hafnon (HfSiO4), point defect Co_Hf, charge -2, spin 3/2, about Cs symmetry, nucleus: Si with 4 O at 1.60 to 1.63 Å, 3.49 Å from the atom with the most spin | PBEsol on HSE06 geometries | Voronoi atomic spin population ρ 0.004 electrons
4H-SiC, (Al_Si + Ge_Si) complex, 4H polytype, charge 0, spin 1/2, on the hexagonal site of Si and the hexagonal site of Si, about C1 symmetry, nucleus: Si with 4 C at 1.87 to 1.90 Å, 1.87 Å from the atom with the most spin | HSE06 (remark: probably depends on the cell's size) | Voronoi atomic spin population ρ 0.008 electrons | Ns↑ − Ns↓ in the atom's PAW sphere -0.002 electrons | l = 1 component of the spin population in the atom's PAW sphere 0.005 electrons | integrated d spin density inside the atomic PAW sphere 0.008 electrons
monoclinic HfO2, (S_O + Ta_Hf) complex, charge 0, spin 1/2, on the O site with 3 Hf at a mean 2.08 Å, about C1 symmetry, nucleus: Hf with 7 O at 2.04 to 2.24 Å, 3.35 Å from the atom with the most spin | r2SCAN on HSE06 geometries | Voronoi atomic spin population ρ 0.014 electrons
alpha-quartz SiO2 (space group P3_221), (C_O + Cu_i) complex, charge +2, spin 1/2, about C1 symmetry, nucleus: Cu with 2 O at 1.86 to 1.89 Å and 1 C at 2.11 Å, part of the defect, 2.11 Å from the atom with the most spin | HSE06 (remark: may be spin-contaminated) | Voronoi atomic spin population ρ -0.429 electrons | Ns↑ − Ns↓ in the atom's PAW sphere 0.003 electrons | l = 1 component of the spin population in the atom's PAW sphere 0.015 electrons | integrated d spin density inside the atomic PAW sphere -0.493 electrons
zinc-blende GaP (space group F-43m), W on Ga's site, charge +1, spin 1, about Td symmetry, nucleus: P with 1 W at 2.36 Å and 3 Ga at 2.40 Å, 2.36 Å from the atom with the most spin, mean of 4 alike | PBEsol on HSE06 geometries | Voronoi atomic spin population ρ 0.045 electrons
monoclinic ZrO2 (space group P2_1/c), (Cl_O + Nb_Zr) complex, charge +1, spin 1/2, on the O site with 3 Zr at a mean 2.09 Å, about C1 symmetry, nucleus: Zr with 7 O at 2.04 to 2.26 Å, 3.35 Å from the atom with the most spin | HSE06 | Voronoi atomic spin population ρ 0.006 electrons | Ns↑ − Ns↓ in the atom's PAW sphere 0.002 electrons | integrated d spin density inside the atomic PAW sphere 0.004 electrons
β-Si3N4, (C_N + Si_N) complex, charge +1, spin 1/2, on the N site with 3 Si at a mean 1.73 Å and the N site with 3 Si at a mean 1.73 Å, about C1 symmetry, nucleus: Si with 3 N at 1.69 to 1.70 Å and 1 Si at 2.32 Å, 2.32 Å from the atom with the most spin | DD-PBE0 on HSE06 geometries (remark: this charge is never the stable one) | Voronoi atomic spin population ρ 0.181 electrons
c-Si, (Pt_Si + Li_i) complex, charge 0, spin 1/2, about C1 symmetry, nucleus: Si with 3 Si at 2.35 to 2.38 Å, 1 Pt at 2.36 Å and 1 Li at 2.67 Å, 2.36 Å from the atom with the most spin | r2SCAN on HSE06 geometries (remark: the ground state is unsure) | Voronoi atomic spin population ρ 0.170 electrons